Simulation summary

ScTi2Co3 in P4/mmm by r²SCAN+rVV10 -> largest atomic moment 1.34 μB, magnetisation 0.29 T, size of the spin polarisation at Fermi level 71 %, lead of parallel spins over the best other order 43 meV per magnetic atom
lead zirconium tungsten oxide Pb16Zr15WO48 in P1, triclinic by DFT-r2SCAN -> density 8.10 g/cm³, energy above competing phases 59 meV/atom, cohesive energy 6.07 eV/atom, states at Fermi level 0.00 per eV per atom